{"formula": "Mg2O6ScW", "sg": "R3", "case": "R3-type order, 75% pairs of dissimilar atoms", "xc": "WC", "density of states within about 0.4 eV of the Fermi level [states/eV per atom]": 0.540}
{"formula": "Nb8Ru3Zn", "sg": "P4/mmm", "xc": "BEEF-vdW", "density of states within about 0.4 eV of the Fermi level [states/eV per atom]": 0.887}
{"formula": "HfZrTi2As2", "sg": "Cmcm", "xc": "r2SCAN", "density of states within about 0.4 eV of the Fermi level [states/eV per atom]": 0.535, "energy relative to the I4mm order [meV/atom]": -0.027}
{"formula": "Ba2O7Ru2", "sg": "Fd-3m", "case": "using the Ca2Ru2O7 cell parameters", "xc": "r²SCAN-L", "density of states within about 0.4 eV of the Fermi level [states/eV per atom]": 0.692}
{"formula": "NbPtS8Zr2", "sg": "Imm2", "xc": "HSE06+D3(BJ)", "density of states within about 0.4 eV of the Fermi level [states/eV per atom]": 0.310}
{"formula": "Cu4Ni5SbSn2", "sg": "P3m1", "xc": "r2SCAN", "density of states within about 0.4 eV of the Fermi level [states/eV per atom]": 0.535}
{"formula": "Sc3TeS2", "sg": "P-3m1", "case": "at 1 GPa", "xc": "optPBE-vdW", "density of states within about 0.4 eV of the Fermi level [states/eV per atom]": 0.607}
{"formula": "CuNi8PtSn2", "sg": "P3m1", "xc": "PBEsol", "density of states within about 0.4 eV of the Fermi level [states/eV per atom]": 1.175}
{"formula": "AlGaInSb3", "sg": "P1", "case": "ordered variant in P1", "xc": "MVS", "remark": "doubtful: the cells may differ in a second way, such as a distortion that only some of them made, so their differences needn't come from the stated change", "density of states within about 0.4 eV of the Fermi level [states/eV per atom]": 0.392}
{"formula": "Co6Nb7", "sg": "R-3m", "case": "under 16 GPa", "xc": "r2SCAN", "density of states within about 0.4 eV of the Fermi level [states/eV per atom]": 0.924}
{"formula": "Pd2Si2U", "sg": "I4/mmm", "case": "(001) biaxial strain, ε∥ = +3.6%, ε⊥ = 0", "xc": "MS1", "density of states within about 0.4 eV of the Fermi level [states/eV per atom]": 1.229, "largest spin moment on one atom [μB]": 2.242, "energy relative to the unstrained cell [meV/atom]": 38.24, "mean in-plane stress, positive in tension [GPa]": 8.712, "measured": "unstrained Pd2Si2U (ThCr2Si2 type, I4/mmm): ordered moment = 2 μB (for U)"}
{"formula": "AuInSr", "sg": "Pnma", "case": "+2.25% equibiaxial strain in (001)", "xc": "WC", "density of states within about 0.4 eV of the Fermi level [states/eV per atom]": 0.532}